DFT results

compound  symmetry  system  theory  remark  result
Mn₂LaNaO₆  P4/mmm, tetragonal  +0.8% uniaxial strain parallel to [110]  PBEsol  not the ground state; doubtful  near-Fermi-level density of states (DOS, window half-width ≈ 0.2 eV) 0.175 states/eV per atom; spin polarization near the Fermi level 98.76 %
Re3B  Cmcm  -0.5% biaxial strain in the (001) plane  r²SCAN  -  near-Fermi-level density of states (DOS, window half-width ≈ 0.2 eV) 0.547 states/eV per atom; energy difference ΔE with respect to the unstrained lattice 1.170 meV/atom; direction-averaged in-plane stress σip (positive for tension) -2.930 GPa
Cu₅FBr₄  I4/mmm, tetragonal  -  PET-OMat-S (machine-learned potential)  -  cell volume per atom 19 Å3/atom
SnRuSr₂O₆  P4/mmm, tetragonal  pressure: 2 GPa  PBE  not the ground state  near-Fermi-level density of states (DOS, window half-width ≈ 0.2 eV) 0.306 states/eV per atom